DFT results

WVS2Te2 (space group P3m1, no. 156) / vdW-DF / electronic density of states near the Fermi level (within about 0.4 eV) 0.323 states/eV per atom / spin polarization near EF -23.83 % / largest local spin magnetic moment μ_spin 0.688 Bohr magnetons
ThOs2Si2 (space group I4/mmm, no. 139), Au_Os, on 1 of 10 sublattice sites / DFT (PBEsol) / electronic density of states near the Fermi level (within about 0.4 eV) 0.449 states/eV per atom
SrRuO3 (SRO) (space group Imma, no. 74), Ca_Sr, on 1 of 6 sublattice sites / DFT (PBEsol) / electronic density of states near the Fermi level (within about 0.4 eV) 0.540 states/eV per atom / spin polarization near EF -21.17 % / net μ_spin per cell 10.48 Bohr magnetons / largest local spin magnetic moment μ_spin 0.941 Bohr magnetons
Zr3Ti3V2C4N4 (space group P2/m) / revTPSS / electronic density of states near the Fermi level (within about 0.4 eV) 0.400 states/eV per atom
ordered Hf0.25Zr0.25Ti0.5Si (space group Pm, no. 6) / PBE+SOC / electronic density of states near the Fermi level (within about 0.4 eV) 0.373 states/eV per atom
Li3Ag3Sn2 (space group Pmmm) / DFT (PBE) / electronic density of states near the Fermi level (within about 0.4 eV) 0.310 states/eV per atom
InTe (indium monotelluride) (space group Fm-3m, no. 225), Br_Te, on 1 of 16 sublattice sites / DFT (PBE) / electronic density of states near the Fermi level (within about 0.4 eV) 0.481 states/eV per atom
WRuN (space group P4/nmm, no. 129), neutral V_Ru, supercell size: 24 atoms / DFT-LDA / electronic density of states near the Fermi level (within about 0.4 eV) 0.685 states/eV per atom